{"compound": "monoclinic HfO2", "space_group": "P21/c", "system": "La on Hf's site next to W on Hf's site, charge 0, spin 1/2, about C1 symmetry, nucleus: O with 3 Hf at 2.09 to 2.39 Å, 1 W at 2.17 Å and 1 O at 2.32 Å, 2.17 Å from the atom with the most spin", "method": "DD-PBE0 on HSE06 geometries", "a_iso(¹⁷O) [MHz]": -0.24, "¹⁷O dipolar hyperfine coupling T (A∥ = a_iso + 2T) [MHz]": -3.22, "spin density integrated over the atom's Voronoi cell [electrons]": 0.025}